r2SCAN gives largely disordered Pb3Cd on amorphous Al2O3 with 2 O/nm² between them (remark: a learned potential made the glass) a work function of the metal surface exposed by separating the interface of 4.659 eV and an unrelaxed work of separation of 1.932 J/m2.

r2SCAN predicts that Ge in place of Si at the interface of NiSi(101) on Si(111) (1.95×10¹⁴ per cm²) (remark: an idealized interface; this method failed its lab check) has a dopant segregation energy (interface minus Si bulk) of -0.04 eV, an E_seg (relative to bulk NiSi) of -0.47 eV, a partition energy ΔE_part (NiSi − Si) of 0.43 eV and a ΔΦBn (doped − undoped) of 0.00 eV.

r2SCAN+rVV10 predicts that a film of Ti5Si3(10-10) (P63/mcm) on Ca2Nb2O7(110) (Fd-3m) has a smallest cross-interface atomic separation of 1.99 Å and an interfacial dipole of 0.17 eV.

r2SCAN+rVV10 gives a film of Ta4N5(100) (I4/m) on InGaSb2(001) (P-4m2) [zincblende (100)] (remark: this method failed a lab check: work of separation) an interfacial work of separation of 1.66 J/m2.

r2SCAN with HSE06 band edges gives a Nb2Se3 contact to ZnO(10-10) (remark: this method failed its lab check) a Schottky barrier height for electrons of -0.03 eV and a Schottky barrier height for holes of 2.53 eV.

r2SCAN+rVV10 gives a film of NbN(10-10) (P-6m2) on As2Se3(010) (P21/c) a smallest cross-interface atomic separation of 2.85 Å and an interfacial dipole of 0.43 eV.

HSE06 gives I-42d AgAlSe2(103) on I-42d CuGaTe2(103) (remark: not checked against measurements) a valence band offset Ev(AgAlSe2) − Ev(CuGaTe2) of -1.22 eV and a conduction band offset Ec(AgAlSe2) − Ec(CuGaTe2) of -0.12 eV.

r2SCAN+rVV10 with HSE06 band edges predicts that Mg(10-10) (P63/mmc) on top of CuBS2(101) (I-42d) (remark: this method failed a lab check: a barrier's change between two metals on one substrate) has a Schottky barrier height for electrons of 1.38 eV and a Schottky barrier height for holes of 1.35 eV.

r2SCAN+rVV10 gives a film of HfSiO4(100) (I41/amd) on Pr2O3(0001) (P-3m1) an interfacial work of separation of 1.95 J/m2, a smallest cross-interface atomic separation of 2.01 Å and an interfacial dipole of 1.40 eV.

r2SCAN+rVV10 with dielectric-dependent hybrid r2SCAN band edges predicts that HgCdTe2(112) (P-4m2) [zincblende (110)] with an AgInTe2(110) (I-42d) overlayer, lattice match 3 (remark: not checked against measurements) has a valence band offset Ev(AgInTe2) − Ev(HgCdTe2) of 0.06 eV and a conduction band offset Ec(AgInTe2) − Ec(HgCdTe2) of 0.48 eV.

r2SCAN+rVV10 predicts that Im-3m Fe(110) on F-43m AlP(110) has a smallest cross-interface atomic separation of 2.31 Å and an interfacial dipole of 0.60 eV.

r2SCAN+rVV10 with HSE06 band edges predicts that MgAs4(101) (P41212) with a TiO2(100) (P42/mnm) overlayer has a valence band offset Ev(TiO2) − Ev(MgAs4) of -2.27 eV and a conduction band offset Ec(TiO2) − Ec(MgAs4) of -0.30 eV.

HSE06 gives C_Si at the NiSi2(001)/Si(001) interface (1.69×10¹⁴ atoms/cm²) (remark: another sort of site lies lower; an idealized interface; the same calculation in r2SCAN failed its lab check) a dopant segregation energy (interface minus Si bulk) of -0.02 eV, an E_seg (relative to bulk NiSi2) of -2.54 eV, a partition energy ΔE_part (NiSi2 − Si) of 2.52 eV and a ΔΦBn (doped − undoped) of 0.15 eV.

r2SCAN+rVV10 gives Im-3m Mo(100) on R3m GeTe(11-20) a smallest cross-interface atomic separation of 2.51 Å and an interfacial dipole of -0.67 eV.

r2SCAN+rVV10 gives a La(001)/anti-rutile-type Ti2N(111) stack an interfacial work of separation of 1.96 J/m2, a min(W_sep, 2γ_metal) of 1.68 J/m2, a wetting angle of 0 deg and an interfacial distance of 2.46 Å.

r2SCAN gives a HfRh3 contact to Si(111) an interfacial energy per unit area (γ_int) of -1.15 J/m2.